At the ωB97M-V//ωB97X-D3(BJ) level, the gas-phase dissociative electron attachment e⁻ + AlMe2(vinyl) → AlMe(vinyl) + CH3⁻ (remark: not checked against measurements) shows a thermochemical threshold E$_{th}$(0 K) of 3.61 eV.
At the B2GP-PLYP-D3(BJ)//ωB97X-D3(BJ) level, the gas-phase dissociative ionization e⁻ + CoCp(N2) → CoCp⁺ + N2 + 2 e⁻ (remark: not checked against measurements) shows a thermochemical threshold E$_{th}$(0 K) of 8.25 eV.
At the r²SCAN-D4//ωB97X-D3(BJ) level, the reaction InH$_{3}$(C$_{2}$H$_{4}$)(g) + e⁻ → InH$_{2}$(C$_{2}$H$_{4}$)⁻(g) + H(g) (remark: not checked against measurements) shows a thermochemical threshold E$_{th}$(0 K) of 1.85 eV.
At the PBE0-D3(BJ)//ωB97X-D3(BJ) level, the reaction RuCl(CO)$_{4}$(g) + e⁻ → Ru(CO)$_{4}$⁻(g) + Cl(g) (remark: not checked against measurements) shows a thermochemical threshold E$_{th}$(0 K) of 0.91 eV.
According to ωB97M-V//ωB97X-D3(BJ), the gas-phase ion-pair formation e⁻ + SiCl2(NMe3) → SiCl(NMe3)⁺ + Cl⁻ + e⁻ (remark: not checked against measurements) has a thermochemical threshold E$_{th}$(0 K) of 6.65 eV.
According to B2GP-PLYP-D3(BJ)//ωB97X-D3(BJ), dissociative electron ionisation of an isolated Si(SiH$_{3}$)F$_{3}$ molecule giving neutral Si(SiH$_{3}$)F$_{2}$, F⁺ and 2 outgoing electrons (remark: not checked against measurements) has a thermochemical threshold E$_{th}$(0 K) of 24.15 eV.
According to ωB97M-V//ωB97X-D3(BJ), the fragmentation of gaseous La(SiH$_{3}$)$_{3}$ into La(SiH$_{3}$)$_{2}$ and SiH$_{3}$⁻ upon electron capture (remark: not checked against measurements) has a thermochemical threshold E$_{th}$(0 K) of 0.89 eV.
At the r²SCAN-D4//ωB97X-D3(BJ) level, the gas-phase dissociative ionization e⁻ + YCl3(NCMe) → YCl3⁺ + MeCN + 2 e⁻ (NCMe: acetonitrile) (remark: not checked against measurements) shows a thermochemical threshold E$_{th}$(0 K) of 11.67 eV.
At the B2GP-PLYP-D3(BJ)//ωB97X-D3(BJ) level, dissociative electron ionisation of an isolated In(SiCl$_{3}$)Cl$_{2}$ molecule giving neutral In(SiCl$_{3}$)Cl, Cl⁺ and 2 outgoing electrons (remark: not checked against measurements) shows a thermochemical threshold E$_{th}$(0 K) of 16.62 eV.
At the B2GP-PLYP-D3(BJ)//ωB97X-D3(BJ) level, the gas-phase ion-pair formation e⁻ + CHFBrI → CFBrI⁺ + H⁻ + e⁻ (remark: not checked against measurements) shows a thermochemical threshold E$_{th}$(0 K) of 11.22 eV.
At the CCSD(T)//ωB97X-D3(BJ) level, the gas-phase dissociative ionization e⁻ + CF2=CFCH=CH2 → CF2CFCHCH + H⁺ + 2 e⁻ (parent molecule: 1,1,2-trifluoro-1,3-butadiene) shows a thermochemical threshold E$_{th}$(0 K) of 18.42 eV.
According to ωB97M-V//ωB97X-D3(BJ), gas-phase negative ion formation via e⁻ + GeH$_{2}$FCl → GeH$_{2}$F + Cl⁻ (remark: not checked against measurements) has a thermochemical threshold E$_{th}$(0 K) of 0.59 eV.
At the PBE0-D3(BJ)//ωB97X-D3(BJ) level, the gas-phase ion-pair formation e⁻ + InH2(NHMe) → InH(NHMe)⁺ + H⁻ + e⁻ (remark: not checked against measurements) shows a thermochemical threshold E$_{th}$(0 K) of 8.89 eV.
According to CCSD(T)//ωB97X-D3(BJ), the gas-phase ion-pair formation e⁻ + TaCl(OMe) → Ta(OMe)⁺ + Cl⁻ + e⁻ (remark: not checked against measurements; a ground state's spin is unsure) has a thermochemical threshold E$_{th}$(0 K) of 8.42 eV.
According to r²SCAN-D4//ωB97X-D3(BJ), the I⁻ + Ni channel in DEA to gaseous NiI (remark: not checked against measurements; an electronic state is unsure) has a thermochemical threshold E$_{th}$(0 K) of -0.19 eV.
According to ωB97M-V//ωB97X-D3(BJ), the gas-phase ion-pair formation e⁻ + RuFCl3 → RuFCl2⁺ + Cl⁻ + e⁻ (remark: not checked against measurements; a ground state's spin is unsure) has a thermochemical threshold E$_{th}$(0 K) of 8.70 eV.